Simulation summary

Compound  Space group  Method  Result
KNaGa2H8  R-3m  DFT (r2SCAN)  hole mass (in the ab plane) 1.2 m_e; hole mass (along c) 3.7 m_e
Y4CN  Imma  DFT (r2SCAN)  reflectance (450 nm) 24 %; reflectance (550 nm) 42 %; reflectance (633 nm) 39 %; reflectance (650 nm) 39 %
CoCrO4·H2O  C2/c  r2SCAN+U  electron mass (at 4° from [101]) 3.5 m_e; electron mass (at 2° from [10−1]) 3.7 m_e; electron mass (along b) 3.9 m_e
Cs4InAsCl12  P4/mmm  r2SCAN+rVV10  mean Bader basin volume (Cs) 35.2 Å³; mean Bader basin volume (In) 13.5 Å³; mean Bader basin volume (As) 9.7 Å³; mean Bader basin volume (Cl) 30.4 Å³
BaCuAs2  Cmcm  DFT (r2SCAN)  wavelength (dip in reflectance) 490 nm; reflectance (dip in reflectance) 34 %
BaRuIrO6  P312  DFT (r2SCAN)  elastic constant (C11) 208 GPa; elastic constant (C12) 128 GPa; elastic constant (C13) 56.1 GPa; elastic constant (C33) 96.0 GPa; elastic constant (C44) 32.5 GPa; elastic constant (C15) -14.0 GPa
K2Fe(CO3)2  C2/m  r2SCAN+U  mean Bader charge (K) 0.87 e; mean Bader charge (Fe) 1.58 e; mean Bader charge (C) 2.35 e; mean Bader charge (O) -1.33 e
Sc2Pt9Au  P4/mmm  DFT (r2SCAN)  colour CIELAB (L*) 83; colour CIELAB (a*) -5; colour CIELAB (b*) 0.00; colour CIELAB (C*) 5